DFT results

Calculations on SrLi [Pm-3m] with PBEsol yield an electron-phonon coupling constant λ of 0.321 and an electrons' mean free path at 300 K of 10.20 nm.
With PBEsol, we obtain for A15 Zr3Sn (remark: doubtful) an electron-phonon coupling constant λ of 1.058 and an electrons' mean free path at 300 K of 1.290 nm.
Calculations on TiWAlC [P-6m2] (at the lattice parameters of HfWAlC) with PBEsol (remark: doubtful: the k-mesh, or the interpolation on it, may be too coarse) yield an electron-phonon coupling constant λ of 0.516.
Calculations on B2 MgAg [Pm-3m] with PBEsol yield an electron-phonon coupling constant λ of 0.229 and an electrons' mean free path at 300 K of 25.54 nm.
Calculations on L12 HfIr3 with r2SCAN yield an electron-phonon coupling constant λ of 0.351 and an electrons' mean free path at 300 K of 9.918 nm.
With r2SCAN, we obtain for Au [Fm-3m] an electron-phonon coupling constant λ of 0.207 and an electrons' mean free path at 300 K of 30.70 nm. Experiment gives it an electron–phonon coupling constant of 0.13 (femtosecond pump-probe reflectivity).
Calculations on AlB2-type MgB2 [P6/mmm] (-1.5% uniaxial strain along [11-20]) with PBEsol (remark: doubtful) yield an electron-phonon coupling constant λ of 0.590. In experiments on unstrained MgB2 (P6/mmm), the electron–phonon coupling constant is 0.9 (by McMillan's formula, from measured Tc and average phonon energy, mu* = 0.1 assumed).
With PBEsol, we obtain for CsCl-type RuGa an electron-phonon coupling constant λ of 0.569 and an electrons' mean free path at 300 K of 5.577 nm.
Calculations on AlHfC2 [P-6m2] with r2SCAN (remark: doubtful) yield an electron-phonon coupling constant λ of 0.802.
With PBEsol, we obtain for FeSi-type PtAl (under 3 GPa pressure) an electron-phonon coupling constant λ of 0.155 and an electrons' mean free path at 300 K of 18.77 nm.
With r2SCAN, we obtain for CuY [Pm-3m] an electron-phonon coupling constant λ of 0.404 and an electrons' mean free path at 300 K of 6.560 nm.
Calculations on TiWMoAl [F-43m] with PBEsol (remark: doubtful) yield an electron-phonon coupling constant λ of 1.014 and an electrons' mean free path at 300 K of 1.359 nm.